First-principles data

Crystal & Space group & Method & Remark & Result \\
\hline
monoclinic GeAs & - & r2SCAN + SOC & The undoped crystal's own electrons and holes change the coefficient by 10 μV/K or more up to 10¹⁹ per cm³ at 900 K, and the second set's often at heavier doping and lower temperature too. Those values hang on the gap, and on giving electrons and holes the same relaxation time. r2SCAN usually makes a gap too narrow. HSE06 gives these bands a gap of 0.93 eV & undoped carriers of each sign (600 K) 5.7e+16 per cm³; undoped carriers of each sign (900 K) 1.3e+18 per cm³ \\
C8H16Au2N8Zn & C2/m & r2SCAN + SOC & - & undoped carriers of each sign (900 K) 1e+15 per cm³ \\
Hg2GeO4 & Fddd & r2SCAN + SOC & The undoped crystal's own electrons and holes change the coefficient by 10 μV/K or more up to 10¹⁸ per cm³ at 900 K, and the second set's often at heavier doping and lower temperature too. Those values hang on the gap, and on giving electrons and holes the same relaxation time. r2SCAN usually makes a gap too narrow. HSE06 gives these bands a gap of 2.47 eV & undoped carriers of each sign (900 K) 1.8e+16 per cm³ \\
Ag5AsSe4 & P1 & HSE06 + SOC & - & undoped carriers of each sign (900 K) 9e+15 per cm³ \\